DFT results

Sb2Si3S9 (space group P63/m), -2% biaxial strain in the (0001) plane
functional: PET-MAD-S 1.6+D3(BJ) (machine-learned potential)
E_strained − E_unstrained: 3.681 meV/atom
mean in-plane stress σ_∥ (positive = tensile): -1.171 GPa

LaAg3Sb2 (space group P-3m1, #164), strained +3.38% in shear between [1-100] and [11-20]
functional: vdW-DF2
E_strained − E_unstrained: 2.613 meV/atom
shear stress: 0.898 GPa

Y3CuSe6 (space group P-1, #2), ε = +3% along [001], all other strain components zero
functional: HISS
E_strained − E_unstrained: 6.693 meV/atom
axial stress under uniaxial loading (tensile positive): 2.760 GPa

Ag3Cu3Pt (space group Cmcm), +0.5% biaxial strain in the (100) plane
functional: PET-OMat-S (machine-learned potential)
E_strained − E_unstrained: 0.280 meV/atom
mean in-plane stress σ_∥ (positive = tensile): 0.601 GPa

Cd2Al2Se3Te2 (space group P-3m1, #164), -3% isotropic strain within the (0001) plane
functional: rev-vdW-DF2
E_strained − E_unstrained: 15.38 meV/atom
mean in-plane stress σ_∥ (positive = tensile): -3.014 GPa

Pd3Au3In2 (space group Pmmm), -1% uniaxial strain along [001]
functional: GGA-PBEsol
E_strained − E_unstrained: 0.354 meV/atom
axial stress under uniaxial loading (tensile positive): -0.651 GPa

K5PdAgO2 (space group P4/mmm), -1% uniaxial strain along [001]
functional: GGA-PBEsol
E_strained − E_unstrained: 0.696 meV/atom
axial stress under uniaxial loading (tensile positive): -0.704 GPa

Mn2FeAs (space group F-43m, #216), -0.5% uniaxial strain parallel to [111]
functional: SevenNet-0 (machine-learned potential)
E_strained − E_unstrained: 0.119 meV/atom
axial stress under uniaxial loading (tensile positive): -0.660 GPa

La2Pt2SiGe3 (space group Amm2), -3% uniaxial strain along [001]
functional: r²SCAN
remark: doubtful
E_strained − E_unstrained: 7.825 meV/atom

C5H6N2O4 (space group P-1, #2), +1% isotropic strain within the (010) plane
functional: r²SCAN+D3(BJ)
E_strained − E_unstrained: 0.080 meV/atom
mean in-plane stress σ_∥ (positive = tensile): 0.204 GPa

Ag4Au5Zn (space group P2/m, #10), ε = +1% along [100], all other strain components zero
functional: PET-MAD-S 1.6 (machine-learned potential)
E_strained − E_unstrained: 0.722 meV/atom
axial stress under uniaxial loading (tensile positive): 1.319 GPa

C49 ZrSi2, +1.5% uniaxial strain parallel to [100]
functional: GGA-PBEsol
E_strained − E_unstrained: 2.277 meV/atom
axial stress under uniaxial loading (tensile positive): 2.975 GPa

ordered GaP0.5As0.5 (space group Cm, #8), +3% isotropic strain within the (010) plane
functional: GFN1-xTB (tight binding)
E_strained − E_unstrained: 15.85 meV/atom
mean in-plane stress σ_∥ (positive = tensile): 3.532 GPa

InGa2Sc3N6 (space group Amm2, #38), +2% isotropic strain within the (001) plane
functional: GGA-PBEsol
E_strained − E_unstrained: 6.277 meV/atom
mean in-plane stress σ_∥ (positive = tensile): 3.992 GPa

La8As4Sb3P (space group I4/mmm, #139), +1.5% uniaxial strain parallel to [001]
functional: PET-OMat-S+D3(BJ) (machine-learned potential)
E_strained − E_unstrained: 2.975 meV/atom
axial stress under uniaxial loading (tensile positive): 2.054 GPa

Nb5Mn4Ru (space group P4/mmm, #123), (001) biaxial strain, ε_∥ = +3%, ε_⊥ = 0
functional: r²SCAN
remark: doubtful
E_strained − E_unstrained: 43.00 meV/atom

GdBi2O4Cl (space group P4/mmm, #123), (001) biaxial strain, ε_∥ = -3%, ε_⊥ = 0
functional: MACE-MPA-0 (machine-learned potential)
E_strained − E_unstrained: 25.65 meV/atom
mean in-plane stress σ_∥ (positive = tensile): -8.380 GPa

C4O2Se4 (space group P2_1/c, #14), +1.5% isotropic strain within the (010) plane
functional: rVV10
E_strained − E_unstrained: 1.159 meV/atom
mean in-plane stress σ_∥ (positive = tensile): 0.613 GPa

SrO2 (space group C2/c), +2.25% shear strain between [010] and [001]
functional: GGA-PBEsol
E_strained − E_unstrained: 0.805 meV/atom
shear stress: 0.769 GPa

ZrSnSi2O8 (space group I-4, #82), -3% isotropic strain within the (001) plane
functional: rigid-ion Morse (force field)
E_strained − E_unstrained: 34.26 meV/atom
mean in-plane stress σ_∥ (positive = tensile): -19.00 GPa

ScZrTaO6 (space group P42nm), +2.25% shear strain between [001] and [110]
functional: MACE-MPA-0 (machine-learned potential)
E_strained − E_unstrained: 1.716 meV/atom
shear stress: 1.947 GPa

Hf3Rh2PdAl3 (space group P-62m, #189), -1% isotropic strain within the (0001) plane
functional: GGA-PBEsol
remark: doubtful
E_strained − E_unstrained: 1.174 meV/atom

corundum-type V2O3, strained +1.12% in shear between [0001] and [11-20]
functional: GGA-PBEsol
remark: doubtful
E_strained − E_unstrained: 0.616 meV/atom
shear stress: 1.853 GPa

TaMo7 (space group P4/mmm, #123), ε = -2.4% along [110], all other strain components zero
functional: r²SCAN
E_strained − E_unstrained: 14.93 meV/atom
axial stress under uniaxial loading (tensile positive): -12.46 GPa

Ba3Mg2Cu2Bi4 (space group P-3m1), -2% biaxial strain in the (0001) plane
functional: vdW-DF2
E_strained − E_unstrained: 6.985 meV/atom
mean in-plane stress σ_∥ (positive = tensile): -1.572 GPa

Fe5Si (space group P-3m1, #164), +0.5% isotropic strain within the (0001) plane
functional: r²SCAN+rVV10
remark: doubtful
E_strained − E_unstrained: 0.641 meV/atom
mean in-plane stress σ_∥ (positive = tensile): 1.895 GPa

Ag4SnSiS2Te4 (space group Cm, #8), ε = +3.6% along [010], all other strain components zero
functional: r²SCAN
E_strained − E_unstrained: 5.997 meV/atom
axial stress under uniaxial loading (tensile positive): 1.847 GPa

ordered Hf0.25Ti0.75O2 (space group Cm, #8), +2% isotropic strain within the (001) plane
functional: r²SCAN
E_strained − E_unstrained: 8.079 meV/atom
mean in-plane stress σ_∥ (positive = tensile): 5.500 GPa

ordered Hg0.25Zn0.75S (space group P3m1, #156), -2% isotropic strain within the (0001) plane
functional: Stillinger-Weber (force field)
E_strained − E_unstrained: 5.300 meV/atom
mean in-plane stress σ_∥ (positive = tensile): -1.877 GPa

NiZn7 (space group Fm-3m, #225), -1.2% isotropic strain within the (111) plane
functional: PET-OMAD-S (machine-learned potential)
E_strained − E_unstrained: 1.659 meV/atom
mean in-plane stress σ_∥ (positive = tensile): -1.765 GPa

Ba4SnGe3O12 (space group P1, #1), +1% isotropic strain within the (001) plane
functional: PET-OMAD-S (machine-learned potential)
E_strained − E_unstrained: 1.052 meV/atom
mean in-plane stress σ_∥ (positive = tensile): 0.983 GPa

In4GaP3As2 (space group Imm2), -1% biaxial strain in the (001) plane
functional: PET-OMat-S (machine-learned potential)
E_strained − E_unstrained: 1.360 meV/atom
mean in-plane stress σ_∥ (positive = tensile): -0.851 GPa